When a free-standing (010) film of 6 cation layers cut from monoclinic (P21/c) HfO2 (with 1 × (O added as a peroxide) on each face per 26 Å² cell) is calculated with r2SCAN+rVV10 (remark: not checked against measurements), the average surface M–O_2c bond length is 1.97 Å, the average Bader charge of surface O_2c is -1.22 e, the average surface M–O_4c bond length is 2.20 Å, the average Bader charge of surface O_4c is -1.35 e, the mean bond length of peroxide O bound to 2 cations (at the surface) is 2.16 Å and the mean Bader charge of peroxide O bound to 2 cations (at the surface) is -0.66 e. When a free-standing (010) slab of polar orthorhombic (Pca21) ZrO₂ with 8 cation layers (c as the polar axis, lateral cell dimensions optimized, areas of the unrelaxed slab, no adsorbates) is calculated with r2SCAN+rVV10 (remark: not checked against measurements), the average surface M–O_2c bond length is 1.99 Å, the average Bader charge of surface O_2c is -1.22 e, the average surface M–O_4c bond length is 2.24 Å and the average Bader charge of surface O_4c is -1.38 e.